Calculated properties

Crystal, System, Method, Remark, ΔE‡ to reach the t phase [meV per formula unit]
"Y,Ge-codoped polar orthorhombic (Pca2_1) ZrO2 with Y on 12.5% and Ge on 6.25% of the cation sites and compensating vacancies on 3.12% of the O sites", "0 GPa, one Zr26Y4Ge2O62 quasirandom supercell, spatially uniform +P to −P switching, tetragonal pathway", r²SCAN+rVV10, not checked against measurements; the polar phase is strongly distorted; the tetragonal structure is distorted; the reversed state isn't stable, 9.5
La-doped polar orthorhombic ZrO2 (Pca2₁) with La on 12.5% of cation sites and charge-compensating vacancies on 3.12% of O sites, "(001)-oriented film at 0% epitaxial strain, biaxial, one Zr28La4O62 special quasirandom structure, uniform switching through the t-phase", HSE06 on r²SCAN+rVV10 geometries, not checked against measurements; the polar phase is strongly distorted; the tetragonal structure is distorted; the reversed state isn't stable, 8.3